Simulation summary

We ran DFT-PBE on the (100) surface of GeSiO4 (space group P-421m) (6.5 Å film) and found that its ionization energy is 8.37 eV.
We ran DFT-PBE on a (1 0 0)-oriented surface of GeSi2N4 (space group P2_1/m) (13.5 Å film) and found that its ionization energy is 6.82 eV.
When a sheet of CrSBr (space group Pmmn) (1 layer) is calculated with DFT (LDA), the ionization energy is 5.83 eV.
When a (0 0 1)-oriented surface of scheelite-type CaSeO4 (8.7 Å film) is calculated with DFT-PBEsol, the ionization energy is 7.60 eV.
We ran DFT-HSE06 on a 2D form of ordered ZrTe0.75S0.25Se (remark: doubtful: the step to a band edge, which was taken from another method's bands, may not hold here) and found that its ionization energy is 5.30 eV.
We ran DFT-r2SCAN on a film, in (10-11) orientation, of calcium zinc antimonide (CaZn2Sb2) (about 14 Å thick, with Mg for the outermost Zn) and found that its ionization energy is 3.62 eV.
We ran DFT-PBEsol on a (11-20)-oriented surface of Si3Ge2Sn (space group P3m1) (4.0 Å film, hydrogen-capped) and found that its ionization energy is 4.99 eV.
When a (11-20)-oriented surface of CuPt-ordered GaP0.5As0.5 (space group R3m) (6.0 Å film) is calculated with RPBE, the ionization energy is 5.00 eV.